Calculated properties

With DFT-PBEsol, we obtain for Pd [Fm-3m] a C44 of 75.01 GPa. In the lab, Pd (Fm-3m) shows a C44 of 71.73 GPa (cubic, single crystal, 300 K).
Calculations on a 2D sheet of TiS₂ with MS2 yield a computed electronic band gap of 1.0 eV.
With MACE-MPA-0 (machine-learned potential), we obtain for Hg8Se2Te3S3 [Pm] an atomic volume of 32 A^3/atom.
With MS2, we obtain for orthorhombic ZnMn₂O₄ [#74] (-0.5% biaxial strain in the (001) plane) a maximum atom-resolved spin moment of 4.188 μB.
Calculations on rhombohedral Cd₂SSe [#160] with DFT (r2SCAN) yield an incompressibility of 56 GPa.
With DFT-PBE, we obtain for monoclinic CrCoNi₂B₄ [#6] a density of states N(E) averaged over approximately EF ± 0.2 eV of 0.515 states/eV per atom.
Calculations on trigonal In₂AlN₃ [#164] (+1.2% uniaxial strain along [11-20]) with DFT-PBEsol yield an atomic volume of 11 A^3/atom.
With DFT (LDA), we obtain for rhombohedral ZnSiN₂ [#160] (+1.6% biaxial strain in the (0001) plane) (remark: without LO-TO splitting) a highest Γ-point phonon frequency of 995 cm^-1.
Calculations on rhombohedral YSc₂GaN₄ [#166] with DFT (r2SCAN) yield a C13 of 95.86 GPa, a C33 of 413.5 GPa, a C44 of 101.3 GPa, a Voigt-Reuss-Hill Poisson ratio ν_VRH of 0.278, a longitudinal acoustic velocity (polycrystalline average) of 7.930 km/s and a polycrystalline shear wave velocity of 4.398 km/s.
Calculations on monoclinic Hf₂ZrSe₄Te₂ [#12] with DFT-PBE yield a density of states N(E) averaged over approximately EF ± 0.2 eV of 0.162 states/eV per atom.
With DFT-PBEsol, we obtain for trigonal Ag₉InSnBi [#156] a density of states N(E) averaged over approximately EF ± 0.4 eV of 0.329 states/eV per atom.
With DFT-PBE, we obtain for tetragonal Pt₃Ni₃GeSi₂ [#119] (+1.5% biaxial strain in the (001) plane) a density of states N(E) averaged over approximately EF ± 0.2 eV of 0.385 states/eV per atom, a strain energy of 4.690 meV per atom and a mean in-plane normal stress in the tension-positive convention of 3.007 GPa.